Simulation summary

Formula; Symmetry; Case; Theory; Remark; Result
LiMgPdSn-type VFeCoAl; -; -; r2SCAN meta-GGA; -; "highest magnetic moment on any atom 1.51 μB; saturation magnetic polarisation J_s 0.00 T; magnitude of the spin polarisation P at the Fermi energy 0.00 %"
Ni8GeSi7; P-1; interstitial N; r2SCAN meta-GGA; -; "E_b of one added N atom -1.71 eV; volume change on inserting one N atom 8.7 Å³; difference in total cell magnetic moment (with minus without one interstitial N atom) 0.00 μB"
orthorhombic La4PdSi3; No. 25; neutral point defect Va_Pd; r2SCAN meta-GGA; -; change in total cell magnetization due to one vacancy -1.48 μB
LiSc2Os; Fm-3m; (110) surface; r²SCAN+rVV10; -; surface energy per unit area 1.76 J m-2
orthorhombic Mg3PdCu; No. 63; -; DFT (PBEsol); -; heat of formation -0.32 eV per atom
tetragonal CuCdGaS3; No. 81; -; r2SCAN meta-GGA; -; net spin moment 0.00 μB/atom
Ag2HgSe2; C2/m; -; DD-RSH-CAM with spin-orbit coupling; -; calculated energy band gap 1.85 eV
Ni6Al2B; Fm-3m; -; r²SCAN+rVV10; -; "elongation of the equilibrium crystal shape 1; equilibrium morphology flatness 1; area fraction of the dominant facet family in the Wulff shape 56 %; mean specific surface energy of the Wulff polyhedron 2.49 J m-2; formation energy of a 5 nm nanoparticle -0.238 eV per atom; sphericity of the Wulff shape 0.95"
monoclinic Ti3SnO8; No. 3; -; a search for surface states (r²SCAN); -; "calculated energy depth to which empty surface states extend into the bandgap 0.00 eV; calculated extent of occupied surface states into the band gap 0.31 eV; calculated combined extension of occupied and unoccupied surface states into the gap 0.31 eV"
monoclinic Ba2GaSe4; No. 14; -; r²SCAN+rVV10; -; cell volume per atom 30.4 A^3/atom
orthorhombic V5Au; No. 65; -; r2SCAN meta-GGA; with spin-orbit coupling; energy relative to competing phases 32 meV/atom
MoAs2O7; P21/c; -; r²SCAN+D4; -; "ρ 4.22 g/cm3; energy relative to competing phases 4 meV/atom"